DFT results

DFT-HSE06 run on a Ga dangling bond (backed by three N) with added OH near the interface of SiO2 on the polar faces of GaN, 0.7 Å into the GaN from interface 1, the Ga face, (0001), of GaN against SiO2 (remark: one site in one model; the site was built around H, so may be tight; a lower structure may be missing; the passivant also bonds to other atoms; not checked against measurements) finished: E_bind (>0 = bound) relative to free OH•, charge 0 before and after = 4.51 eV, binding energy (positive if bound) relative to a free OH radical (Fermi level at the CBM of GaN) = 4.51 eV
ωB97M-V//ωB97X-D3(BJ) run on gaseous ZrF, name: zirconium monofluoride (remark: a ground state's spin is unsure) finished: IP_vert = 6.75 eV
detailed balance with unit sticking on rev-vdW-DF2 run on SiH₂Cl₂ on W(110) (remark: this method missed its lab check on binding energies; some starts fell apart, so it may be short-lived) finished: log10 of the desorption rate constant in s⁻¹ at 200 °C = -11.9, log10 of the desorption rate constant in s⁻¹ at 300 °C = -6.9, log10 of the desorption rate constant in s⁻¹ at 400 °C = -3.4
r2SCAN+rVV10 run on non-crystalline InGaZnO₄ with an adsorbate-free surface, reaction SiH2Cl2 → SiH2Cl* + Cl* (dissociative adsorption), cell area 1.16 nm² (remark: one patch of a glass that a learned potential made) finished: d_Si–O (newly formed bond, final state) = 1.60 Å, d_Cl–Ga (newly formed bond, final state) = 2.14 Å
transition-state theory on PBE0-D3(BJ) run on the gas-phase reaction WF5 + SiH4 → WHF4 + SiH3F (remark: not checked against measurements) finished: log10 of the rate per molecule in s⁻¹ at a co-reactant partial pressure of 100 Pa and 200 °C = -1.7, log10 of the rate per molecule in s⁻¹ at a co-reactant partial pressure of 100 Pa and 300 °C = -1.0, log10 of the rate per molecule in s⁻¹ at a co-reactant partial pressure of 100 Pa and 400 °C = -0.5
DFT-r2SCAN run on amorphous In-Ga-Zn-O (In:Ga:Zn = 3:1:1), O atom (neighbours In at 2.10 Å (which has 4 O), In at 2.24 Å (6 O), In at 2.44 Å (6 O), In at 2.46 Å (6 O); 3.37 Å from the defect) at an O vacancy (charge +1; the missing O was bonded to 4 In; nearest metals In at 2.1 Å, In at 2.2 Å, In at 2.6 Å, In at 2.6 Å and In at 3.7 Å) (remark: a learned potential made the glass; the structure isn't a minimum in HSE06; it may ionize in a larger cell; this form is never the stable one in HSE06) finished: s-like net spin within the atom's PAW radius = 0.004 electrons, p-electron spin moment of the atom within its PAW sphere = 0.049 electrons
HISS run on alpha-quartz silicon dioxide in P3₂21, nearest-neighbor Hᵢ–As_Si pair, total magnetization (μB): 0 for q = 0, 1 for q = -1 (remark: it has rearranged away from the named sites; one charge is never the lowest (negative U); such values missed their lab check) finished: vertical electron photoionization energy of the defect in charge state -1 = 4.04 eV, vertical emission energy for radiative hole capture at charge state -1 = 4.93 eV
RPBE//r2SCAN+rVV10 run on clean Si(001)-(2×1) surface with a nearby C atom in the nearest equivalent top site without a bond to the reaction site, reaction BH3(g) → BH2* + H* (dissociative adsorption) at the two atoms of one dimer (bare Si and bare Si), 2.36 nm² supercell (remark: r2SCAN+rVV10 missed its lab check on barriers) finished: surface reaction barrier from the adsorbed reactant, E_act = 0.06 eV, saddle-point energy relative to the separated reactants = -1.61 eV, reverse activation energy = 0.05 eV
r2SCAN-D4//ωB97X-D3(BJ) run on the gas-phase dissociative electron attachment e⁻ + Ni(MeCp)(OH) → Ni(MeCp) + OH⁻ (remark: not checked against measurements) finished: minimum energy thermochemically required for the reaction at 0 K = 2.80 eV
r2SCAN+rVV10 run on La-doped layered hexagonal GaN (16.7% of cation sites, layers held flat), on a wurtzite-phase (0001) template at +1% epitaxial strain, single quasirandom Ga₄₀La₈N₄₈ supercell finished: average volume per cation = 25.84 Å³, c/a lattice parameter ratio = 1.593, mean in-plane stress (tensile positive) = -5.8 GPa
LAK run on LuAu₃Al₇ in R3̄c, relaxed using the r2SCAN functional finished: areal ballistic conductance for transport normal to the (0001) plane = 0.187 ×10¹⁵ S/m², areal ballistic conductance for transport normal to the (101̄0) plane = 0.312 ×10¹⁵ S/m², areal ballistic conductance for transport normal to the (112̄0) plane = 0.305 ×10¹⁵ S/m², areal ballistic conductance for transport normal to the (101̄1) plane = 0.296 ×10¹⁵ S/m²
ωB97X-D3(BJ) run on gaseous IrHF2, name: difluorohydridoiridium finished: harm. freq. (mode 1/6, ascending) = 181 1/cm, harm. freq. (mode 2/6, ascending) = 223 1/cm, harm. freq. (mode 3/6, ascending) = 612 1/cm, harm. freq. (mode 4/6, ascending) = 703 1/cm, harm. freq. (mode 5/6, ascending) = 705 1/cm, harm. freq. (mode 6/6, ascending) = 2417 1/cm
transition-state theory on r2SCAN+rVV10 run on Si-rich a-SiN:H with 13 at.% H (Si₅₂N₅₆H₁₆ model), reaction Si-H + HF → Si-F + H2 of one molecule with one Si-H bond, one site selected for low final-state energy, d(Si–H) = 1.49 Å, attacked Si with 1 H and 3 N neighbors, leaving H with 1 Si (remark: not checked against measurements; the glass is a bond-switching model; may be several orders of magnitude too high; no tunnelling or back reaction) finished: log10(k/s⁻¹) at 25 °C, with the molecule already next to the bond = -6.9, common logarithm of the rate per bond in s⁻¹ at sorption equilibrium with 1 bar of gas at 25 °C = -10.8
optB88-vdW//r2SCAN+rVV10 run on bare Mo(110), MoO2Cl2 adsorbed on a full inhibitor layer of aniline (bound by aniline → C6H6N* + ½ H2; 2.6 per nm²), 1.54 nm² cell (remark: not checked against measurements; the adsorbed precursor is ionized, so this holds only at about one per cell) finished: molecular ΔE_ads (negative for binding) = -1.16 eV
LAK on r2SCAN geometries run on amorphous In-Zn oxide (In:Zn = 1:3), Zn atom (bonded to 4 O; 3.62 Å from the defect) at an O vacancy (charge +2; the missing O was bonded to 3 In and 1 Zn; nearest metals Zn at 1.7 Å, In at 2.6 Å, In at 2.7 Å, In at 2.8 Å and Zn at 3.2 Å) (remark: such values missed their lab check; a learned potential made the glass; includes a lasting rearrangement of the glass) finished: C_Q(⁶⁷Zn) = 17.5 MHz
BEEF-vdW on rescaled rev-vdW-DF2 geometries run on O diffusion into the Co/Si-terminated CoSi(100) surface, 1.3 O atoms/nm², from the lowest-energy site within 2.15 Å below the surface to the lowest-energy site at a depth of 2.15–4.3 Å (remark: not checked against measurements; a lower route may have been missed) finished: ZPE-uncorrected overall barrier = 1.43 eV
scalar-relativistic PBE0 run on an isolated pair of neutral B and S atoms, lowest electronic state found, classical scattering by the repulsive part of the potential, by centre-of-mass energy (remark: not checked against measurements) finished: diffusion cross section at 100 eV = 1.87 Å², diffusion cross section at 300 eV = 0.906 Å², diffusion cross section at 1000 eV = 0.364 Å², diffusion cross section at 3000 eV = 0.130 Å²
a collision-limit estimate on PBE0-D3(BJ) run on gas-phase reaction AuMe3(PH3) → AuMe3 + PH3 (remark: not checked against measurements) finished: upper bound on log10(k∞/s⁻¹) at 200 °C = 4.3, upper bound on log10(k∞/s⁻¹) at 300 °C = 6.6, upper bound on log10(k∞/s⁻¹) at 400 °C = 8.2
RPBE//rev-vdW-DF2 run on CH₂/β-Mo₂N(001) (mixed Mo/N termination) (remark: the same calculation in rev-vdW-DF2 missed its lab check) finished: ΔE_form (ref. CH₄(g) and H₂(g)) = 1.02 eV
rev-vdW-DF2 run on tricarbonyl(1,3-cyclohexadiene)ruthenium adsorbed on bare Ru(0001), non-dissociative adsorption, θ = 0.99 nm⁻² (remark: the same calculation in r2SCAN+rVV10 missed its lab check; at best metastable, as a reacted form is lower in r2SCAN+rVV10) finished: adsorption energy (negative if bound) = -3.69 eV
r2SCAN+rVV10 run on a 2-atom Ir cluster on bare wurtzite ZnO(10-10) (remark: this method missed its lab check; reactions weren't searched for, so a lower one may exist) finished: energy difference E(surface bonds broken) − E(lowest intact form) = -1.19 eV
B2GP-PLYP-D3(BJ)//ωB97X-D3(BJ) run on the gas-phase ion-pair formation e⁻ + AlMe2(PH3) → AlMe2⁻ + PH3⁺ + e⁻ (remark: not checked against measurements) finished: minimum energy thermochemically required for the reaction at 0 K = 9.28 eV
ωB97X-D3(BJ) run on exchange reaction RhF₆(g) + Al(CH₃)₃(g) → Rh(CH₃)F₅(g) + Al(CH₃)₂F(g) (remark: a species has a lower, rearranged form; a species is a high-lying quartet, not what would really form) finished: molar reaction entropy ΔrS at T = 298 K and p = 1 bar = 41.8 J/(mol K), zero-point vibrational energy contribution to the heat of reaction = 1.4 kJ/mol
r2SCAN+rVV10 run on polar orthorhombic (Pca21) Hf0.5Zr0.5O2 with Ge on 6.25% of the cation sites, stress-free, one quasi-random Hf15Zr15Ge2O64 cell finished: average volume per cation = 33.44 Å³, d_polar, anion average, referenced to fluorite sites = 0.240 Å